{"formula": "ordered Hf0.5Ti0.5C", "sg": "R-3m, no. 166", "case": "-0.75% isotropic strain within the (0001) plane", "xc": "GGA-PBE", "density of electronic states g(E) within roughly 0.2 eV on either side of the Fermi level [states/eV per atom]": 0.148, "E_strain [meV/atom]": 2.271, "average in-plane stress (tensile positive) [GPa]": -4.035}
{"formula": "SrAg2Hg", "sg": "Cmcm, no. 63", "xc": "GGA-PBE", "density of electronic states g(E) within roughly 0.2 eV on either side of the Fermi level [states/eV per atom]": 0.407}